substrate-free Hf0.5Zr0.5O2 film with a thickness of 8 cation layers, cut parallel to the (101) plane of the polar Pca21 crystal, polar axis c, Hf and Zr in alternate planes, with 1 HF taken up on each face per 37 Å² cell by PBEsol on r2SCAN+rVV10 geometries (remark: not checked against measurements; includes the effect of the field from its faces' net charge; it may have no barrier to the lower form; only metastable) => excess energy per surface area (mean of both faces, relative to the crystal and free HF at 0 K) 0.646 J/m², energy relative to the bulk monoclinic (P21/c) phase and free HF at 0 K 240.7 meV per cation